DFT results

When Zr2(PO4)2(SeO4) [Cc] is calculated with DFT (r2SCAN), the vibrational frequency with the highest IR intensity is 994 cm^-1, the integrated intensity of the strongest infrared absorption band is 1961 km/mol, the combined IR intensity of all vibrational modes is 20366 km/mol and the highest LO frequency of the IR-active modes is 1202 cm^-1.
We ran DFT (r2SCAN) on DyCuW2O8 [No. 2] and found that its vibrational frequency with the highest IR intensity is 792 cm^-1, its integrated intensity of the strongest infrared absorption band is 2824 km/mol, its combined IR intensity of all vibrational modes is 11089 km/mol and its highest LO frequency of the IR-active modes is 916 cm^-1.